First-principles data

| Compound | Space group | Method | Result |
|---|---|---|---|
| Hf2GaSi3 | R-3m | GGA-PBEsol | elastic constant C33 184.3 GPa; elastic constant C44 27.35 GPa; Drude ħω_p (rms average over x, y and z) 5.300 eV; Drude plasma frequency for light polarized in the basal plane 5.581 eV; Drude plasma frequency for light polarized along c 4.687 eV; product of resistivity and electron mean free path, averaged over directions 11.09 10⁻¹⁶ Ω m² |
| SrAl2HfO6 | R3 | HISS | elastic constant C33 283.2 GPa; elastic constant C44 87.36 GPa; Poisson's ratio νH in the Hill approximation 0.252; speed of sound (longitudinal, polycrystalline) 6.955 km s⁻¹; polycrystalline transverse sound velocity 4.004 km s⁻¹; Debye temperature from elastic constants 606.1 K |
| YZr2B6 | P6/mmm | GGA-PBEsol | elastic constant C33 411.9 GPa; elastic constant C44 234.8 GPa; Poisson's ratio νH in the Hill approximation 0.132; speed of sound (longitudinal, polycrystalline) 9.352 km s⁻¹; polycrystalline transverse sound velocity 6.089 km s⁻¹; Debye temperature from elastic constants 904.7 K |
| Ti3ZnAl2 | P4/mmm | HSE06 hybrid DFT | elastic constant C33 191.5 GPa; elastic constant C44 113.4 GPa; Poisson's ratio νH in the Hill approximation 0.219; speed of sound (longitudinal, polycrystalline) 7.020 km s⁻¹; polycrystalline transverse sound velocity 4.212 km s⁻¹; Debye temperature from elastic constants 552.4 K |
| WFe5 | P-62m | GGA-PBEsol | elastic constant C33 617.3 GPa; elastic constant C44 165.8 GPa; Poisson's ratio νH in the Hill approximation 0.279; speed of sound (longitudinal, polycrystalline) 6.743 km s⁻¹; polycrystalline transverse sound velocity 3.736 km s⁻¹; Debye temperature from elastic constants 559.9 K |
| Y2O2ClI | P4mm | GGA-PBEsol | elastic constant C33 15.08 GPa; elastic constant C44 13.48 GPa; Poisson's ratio νH in the Hill approximation 0.195; speed of sound (longitudinal, polycrystalline) 3.543 km s⁻¹; polycrystalline transverse sound velocity 2.181 km s⁻¹; Debye temperature from elastic constants 262.0 K |
| ordered GaP0.2Sb0.8 | R3m | GGA-PBEsol | elastic constant C33 114.8 GPa; elastic constant C44 29.63 GPa; Poisson's ratio νH in the Hill approximation 0.257; Vickers hardness (empirical model) 4.892 GPa; speed of sound (longitudinal, polycrystalline) 4.292 km s⁻¹; polycrystalline transverse sound velocity 2.456 km s⁻¹ |
| ZrTi3B2S2 | P3m1 | GGA-PBEsol | elastic constant C33 322.5 GPa; elastic constant C44 149.6 GPa; Poisson's ratio νH in the Hill approximation 0.213; speed of sound (longitudinal, polycrystalline) 8.052 km s⁻¹; polycrystalline transverse sound velocity 4.865 km s⁻¹; Debye temperature from elastic constants 669.9 K |
| Ca2CdNSb | P4/mmm | HSE12 | elastic constant C33 134.3 GPa; elastic constant C44 56.19 GPa; Poisson's ratio νH in the Hill approximation 0.206; speed of sound (longitudinal, polycrystalline) 5.155 km s⁻¹; polycrystalline transverse sound velocity 3.136 km s⁻¹; Debye temperature from elastic constants 371.2 K |
| Y2ZrAs3 | I4/mmm | GGA-PBEsol | elastic constant C33 244.7 GPa; elastic constant C44 42.43 GPa; Poisson's ratio νH in the Hill approximation 0.237; speed of sound (longitudinal, polycrystalline) 5.390 km s⁻¹; polycrystalline transverse sound velocity 3.164 km s⁻¹; Debye temperature from elastic constants 371.5 K |
| Ge3S5Se | R3 | rVV10 | elastic constant C33 35.26 GPa; elastic constant C44 9.25 GPa; Poisson's ratio νH in the Hill approximation 0.270 |
| Cu2HfP2 | P-3m1 | r2SCAN meta-GGA | elastic constant C33 241.6 GPa; elastic constant C44 61.99 GPa; Poisson's ratio νH in the Hill approximation 0.282; speed of sound (longitudinal, polycrystalline) 5.436 km s⁻¹; polycrystalline transverse sound velocity 2.993 km s⁻¹; Debye temperature from elastic constants 401.3 K |
| ScZrN | P-6m2 | GGA-PBEsol | elastic constant C33 227.3 GPa; elastic constant C44 35.41 GPa; Drude ħω_p (rms average over x, y and z) 2.232 eV; Drude plasma frequency for light polarized in the basal plane 2.600 eV; Drude plasma frequency for light polarized along c 1.195 eV; product of resistivity and electron mean free path, averaged over directions 32.71 10⁻¹⁶ Ω m² |
| Ti2N2O | I4/mmm | WC | elastic constant C33 251.7 GPa; elastic constant C44 27.19 GPa; Poisson's ratio νH in the Hill approximation 0.391 |
| Mg3In2Se6 | R3 | r2SCAN meta-GGA | elastic constant C33 64.40 GPa; elastic constant C44 14.64 GPa; highest Γ-point phonon frequency of the simulation cell 329.5 1/cm; Poisson's ratio νH in the Hill approximation 0.296; speed of sound (longitudinal, polycrystalline) 3.574 km s⁻¹; polycrystalline transverse sound velocity 1.923 km s⁻¹ |
| PbB2ZrS6 | R-3 | GGA-PBEsol | elastic constant C33 53.35 GPa; elastic constant C44 20.25 GPa; highest Γ-point phonon frequency of the simulation cell 818.3 1/cm; Poisson's ratio νH in the Hill approximation 0.337; speed of sound (longitudinal, polycrystalline) 4.645 km s⁻¹; polycrystalline transverse sound velocity 2.302 km s⁻¹ |
| RbKTe | P4/nmm | GGA-PBEsol | elastic constant C33 27.01 GPa; elastic constant C44 6.21 GPa; Poisson's ratio νH in the Hill approximation 0.289; speed of sound (longitudinal, polycrystalline) 2.600 km s⁻¹; polycrystalline transverse sound velocity 1.416 km s⁻¹; Debye temperature from elastic constants 134.4 K |
| NaCaLaBr6 | P3 | HISS | elastic constant C33 48.63 GPa; elastic constant C44 20.81 GPa; Poisson's ratio νH in the Hill approximation 0.315; speed of sound (longitudinal, polycrystalline) 3.492 km s⁻¹; polycrystalline transverse sound velocity 1.816 km s⁻¹; Debye temperature from elastic constants 198.9 K |
| HfZrPtSe6 | P3m1 | rVV10 | elastic constant C33 40.54 GPa; elastic constant C44 13.55 GPa; Poisson's ratio νH in the Hill approximation 0.241 |
| SrTiN2 | R-3m | GGA-PBEsol | elastic constant C33 412.4 GPa; elastic constant C44 122.8 GPa; Poisson's ratio νH in the Hill approximation 0.219; speed of sound (longitudinal, polycrystalline) 7.817 km s⁻¹; polycrystalline transverse sound velocity 4.691 km s⁻¹; Debye temperature from elastic constants 666.6 K |
| SnSi11 | P-4m2 | GFN1-xTB (tight binding) | elastic constant C33 125.1 GPa; elastic constant C44 48.44 GPa; Poisson's ratio νH in the Hill approximation 0.284; Vickers hardness (empirical model) 6.214 GPa; speed of sound (longitudinal, polycrystalline) 7.236 km s⁻¹; polycrystalline transverse sound velocity 3.972 km s⁻¹ |
| GaAlAsSb | P3m1 | GGA-PBEsol | elastic constant C33 128.2 GPa; elastic constant C44 26.90 GPa; Poisson's ratio νH in the Hill approximation 0.264; Vickers hardness (empirical model) 5.144 GPa; speed of sound (longitudinal, polycrystalline) 4.733 km s⁻¹; polycrystalline transverse sound velocity 2.680 km s⁻¹ |
| TiV2RuN4 | P-3m1 | GGA-PBEsol | elastic constant C33 807.3 GPa; elastic constant C44 189.4 GPa; Poisson's ratio νH in the Hill approximation 0.248; speed of sound (longitudinal, polycrystalline) 9.217 km s⁻¹; polycrystalline transverse sound velocity 5.337 km s⁻¹; Debye temperature from elastic constants 850.7 K |
| LaPtGe3 | I4mm | GGA-PBEsol | elastic constant C33 156.1 GPa; elastic constant C44 44.20 GPa; Drude ħω_p (rms average over x, y and z) 4.569 eV; Drude plasma frequency for light polarized in the basal plane 5.187 eV; Drude plasma frequency for light polarized along c 2.973 eV; product of resistivity and electron mean free path, averaged over directions 19.22 10⁻¹⁶ Ω m² |
| TiCuSi2 | P4/nmm | GGA-PBEsol | elastic constant C33 219.4 GPa; elastic constant C44 121.2 GPa; Poisson's ratio νH in the Hill approximation 0.223; speed of sound (longitudinal, polycrystalline) 7.310 km s⁻¹; polycrystalline transverse sound velocity 4.363 km s⁻¹; Debye temperature from elastic constants 606.0 K |
| Sr2ScLaIr | P4/mmm | GGA-PBEsol | elastic constant C33 108.5 GPa; elastic constant C44 15.44 GPa; Drude ħω_p (rms average over x, y and z) 2.205 eV; Drude plasma frequency for light polarized in the basal plane 2.195 eV; Drude plasma frequency for light polarized along c 2.224 eV; product of resistivity and electron mean free path, averaged over directions 31.03 10⁻¹⁶ Ω m² |
| Ba2ZnAu | P3m1 | GGA-PBEsol | elastic constant C33 28.39 GPa; elastic constant C44 4.14 GPa; Drude ħω_p (rms average over x, y and z) 2.688 eV; Drude plasma frequency for light polarized in the basal plane 2.731 eV; Drude plasma frequency for light polarized along c 2.599 eV; product of resistivity and electron mean free path, averaged over directions 20.57 10⁻¹⁶ Ω m² |
| TiNi2Si2 | I4/mmm | GGA-PBEsol | elastic constant C33 310.9 GPa; elastic constant C44 76.82 GPa; Poisson's ratio νH in the Hill approximation 0.333; speed of sound (longitudinal, polycrystalline) 6.826 km s⁻¹; polycrystalline transverse sound velocity 3.416 km s⁻¹; Debye temperature from elastic constants 490.1 K |
| Ag2PbSnCl6 | R3 | PBE0 | elastic constant C33 16.51 GPa; elastic constant C44 3.47 GPa; Poisson's ratio νH in the Hill approximation 0.406; speed of sound (longitudinal, polycrystalline) 2.121 km s⁻¹; polycrystalline transverse sound velocity 0.843 km s⁻¹; Debye temperature from elastic constants 92.44 K |
| NbSe4 | P4/mcc | GGA-PBEsol | elastic constant C33 134.1 GPa; elastic constant C44 26.55 GPa; Poisson's ratio νH in the Hill approximation 0.225; speed of sound (longitudinal, polycrystalline) 4.141 km s⁻¹; polycrystalline transverse sound velocity 2.466 km s⁻¹; Debye temperature from elastic constants 290.0 K |
| Ba2In | I4/mcm | HSE06 hybrid DFT | elastic constant C33 32.67 GPa; elastic constant C44 8.11 GPa; Poisson's ratio νH in the Hill approximation 0.276; speed of sound (longitudinal, polycrystalline) 2.536 km s⁻¹; polycrystalline transverse sound velocity 1.411 km s⁻¹; Debye temperature from elastic constants 127.4 K |
| WSi5C6 | P3m1 | HSE06 hybrid DFT | elastic constant C33 553.0 GPa; elastic constant C44 131.1 GPa; Poisson's ratio νH in the Hill approximation 0.211; speed of sound (longitudinal, polycrystalline) 9.525 km s⁻¹; polycrystalline transverse sound velocity 5.763 km s⁻¹; Debye temperature from elastic constants 860.8 K |